We ran HSE12 on the Ga$_{3}$PdSc$_{4}$(110) surface [P4/mmm] (4.7-Å-thick slab) (remark: doubtful: it includes the strain energy of another functional's geometry) and found that its surface energy σ is 1.33 J m⁻².
When a neutral Au-on-In antisite in CaAu2In [Fm-3m] (32-atom cell) is calculated with r2SCAN, the mean density of states in a window of roughly ±0.4 eV centred on E$_{F}$ is 0.343 states/eV per atom.
We ran PET-OMAD-S (machine-learned potential) on SnHgCu$_{2}$Se$_{2}$Te$_{2}$ [C2] and found that its compression modulus is 53 GPa.
We ran mBEEF on the VMg$_{5}$O$_{6}$(010) surface [C2/m] (4.5-Å-thick slab) (remark: doubtful) and found that its workfunction is 3.04 eV.
When a neutral Ru interstitial in Ru$_{2}$CaSrGe$_{2}$ [P4mm] (24-atom simulation cell, with respect to the elemental phases) is calculated with LAK (remark: doubtful: it includes the strain energy of another functional's geometry), the formation energy is 2.55 eV.
When a neutral Ti-on-Mo antisite (8-fold site) in TiMo [Pmmn] (32-atom cell, Ti-rich) is calculated with r2SCAN, the formation energy is 0.30 eV.
When the (110) surface of NbRu2Fe [P4/mmm] (8.8 Å film) is calculated with LDA, the workfunction is 4.95 eV.
When scheelite-type UGeO$_{4}$ is calculated with MS-B86bl, the maximum local spin moment is 1.964 μ_B.
We ran r2SCAN+SOC on the Zn$_{7}$Ir$_{3}$(100) surface [C2/m] (6.7-Å-thick slab) (remark: doubtful: it includes the strain energy of another functional's geometry) and found that its surface energy σ is 1.84 J m⁻².
When SrBi2O4 [R-3m] is calculated with GW (G₀W₀@r2SCAN), the calculated largest eigenvalue gap in the neighborhood of the Fermi level is 3.294 eV and the calculated E$_{LUMO}$ − E$_{HOMO}$ is 3.294 eV.
We ran HSE06 on P substituting for S in Sn$_{3}$TiS$_{4}$Te$_{4}$ [C2/m] (sublattice concentration 1/12) and found that its substitution energy is 1.71 eV.
When WNbS$_{4}$ [R3m] is calculated with GFN1-xTB (tight binding), the mean density of states in a window of roughly ±0.4 eV centred on E$_{F}$ is 0.501 states/eV per atom.
When the Sc$_{4}$MgC$_{2}$S(11$\bar{2}$0) surface [P$\bar{6}$m2] (8.4-Å-thick slab) is calculated with r2SCAN+D3(BJ), the mean density of states in a window of roughly ±0.2 eV centred on E$_{F}$ is 0.460 states/eV per atom.
When a neutral Zn vacancy (next to 4 Te) in Hg2Zn2STe3 [Cm] (32-atom cell, from the pure elements) is calculated with r2SCAN (remark: doubtful), the formation energy is 2.25 eV.
When YPt2Cu2 [I4/mmm] is calculated with MACE-MPA-0 (machine-learned potential), the compression modulus is 124 GPa.
We ran PBEsol on the TlNa$_{2}$As(010) surface [P2$_{1}$/m] (9.1-Å-thick slab) and found that its surface energy σ is 0.41 J m⁻².
When Sn$_{2}$Na$_{3}$F$_{6}$Cl [R$\bar{3}$c] is calculated with r2SCAN, the formation energy from the elements is -2.57 eV atom⁻¹.
When Ni$_{6}$Ge$_{2}$Si [P$\bar{6}$2m] is calculated with LDA, the mean density of states in a window of roughly ±0.2 eV centred on E$_{F}$ is 0.321 states/eV per atom.
We ran HSE06 on Ge substituting for As in ordered InP$_{0.5}$As$_{0.5}$ [P4/mmm] (sublattice concentration 1/8) and found that its mean density of states in a window of roughly ±0.4 eV centred on E$_{F}$ is 0.401 states/eV per atom.
We ran PBEsol on neutral interstitial H in CuNbSe$_{2}$ [P6$_{3}$mc] (32-atom simulation cell, with respect to the elemental phases) and found that its formation energy is 0.49 eV.
We ran SevenNet-l3i5 (machine-learned potential) on IrRu$_{2}$O$_{6}$ [P$\bar{3}$m1] and found that its single-crystal elastic constant C44 is 104.7 GPa, its Poisson's ratio (Voigt–Reuss–Hill average) is 0.357, its longitudinal sound velocity v$_{l}$ (polycrystalline) is 6.431 km s⁻¹, its polycrystalline transverse sound velocity is 3.034 km s⁻¹ and its elastic-constant Debye temperature T$_{D}$ is 477.5 K.
We ran r2SCAN on Sb substituting for Bi (next to 6 Te) in GeBi$_{4}$STe$_{6}$ [P$\bar{3}$m1] (sublattice concentration 1/12) and found that its calculated largest eigenvalue gap in the neighborhood of the Fermi level is 0.577 eV and its calculated E$_{LUMO}$ − E$_{HOMO}$ is 0.577 eV.
We ran r2SCAN on CrWTiHf2N5 [Imm2] (remark: doubtful) and found that its total magnetic moment per atom is 0.21 μ_B/atom.
We ran HSE06 on a neutral N-on-C antisite (next to 3 Hf and 3 V) in Hf5VC2N4 [P3m1] (48-atom cell) (remark: doubtful) and found that its net magnetic moment of the simulation cell (spin only) is 1.667 μ_B and its maximum local spin moment is 1.871 μ_B.
When Pt$_{3}$SnS$_{4}$Se$_{4}$ [Cm] is calculated with rVV10, the lattice parameter a is 12.21 Å, the b-axis lattice constant is 3.750 Å and the c-axis length is 12.87 Å.
We ran HSE12+SOC on the (010) surface of Pb3SnSSe3 [Cm] (8.5 Å film) and found that its calculated E$_{g}$ is 1.50 eV.
We ran DSH on Te substituting for Bi in rhombohedral FeBiO$_{3}$ [R3c] (sublattice concentration 1/6) and found that its calculated largest eigenvalue gap in the neighborhood of the Fermi level is 1.750 eV, its calculated E$_{LUMO}$ − E$_{HOMO}$ is 1.455 eV, its net magnetic moment of the simulation cell (spin only) is 1 μ_B and its maximum local spin moment is 4.333 μ_B.
We ran PBEsol on Cr substituting for Ca in Cu$_{2}$CaO$_{3}$ [Pmmn] (sublattice concentration 1/8) and found that its substitution energy is 2.57 eV.
We ran HISS on a (010) film of Mg3In2Ga (about 14 Å thick ({110} on the underlying tetragonal axes), with Al for the outermost Ga) and found that its calculated E$_{g}$ is 0.00 eV.
When Co substituting for Pt (site 2 of 4) in Ni$_{3}$Pt$_{4}$TiSi$_{8}$ [Pm] (sublattice concentration 1/8) is calculated with PBEsol, the substitution energy is 0.42 eV.
When the InPt$_{2}$U$_{2}$(100) surface [P4/mbm] (3.8-Å-thick slab) is calculated with r2SCAN (remark: not the ground state), the total magnetic moment per atom is 1.22 μ_B/atom.
When the Zn$_{2}$Cu$_{3}$Mg(10$\bar{1}$0) surface [P6$_{3}$/mmc] (10.8-Å-thick slab) is calculated with HSE06, the calculated E$_{g}$ is 0.00 eV.